First-principles data

[LDA] sodium rubidium selenide NaRbSe in P4/nmm (remark: doubtful): mh* (harmonic average over directions) = 1.473 m_e
[optPBE-vdW] SrAg2SiS3Se in P1: mh* (harmonic average over directions) = 0.418 m_e
[PBEsol] potassium lithium iridium chloride K2LiIrCl6 in I4/m (remark: doubtful): mh* (harmonic average over directions) = 3.369 m_e
[LDA] Zn4SSeTe2 in I-42m: mh* (harmonic average over directions) = 0.206 m_e, VRH shear modulus G = 29.39 GPa, Hill Young's modulus EH = 76.62 GPa, C11 = 90.74 GPa, C12 = 52.81 GPa, C13 = 52.17 GPa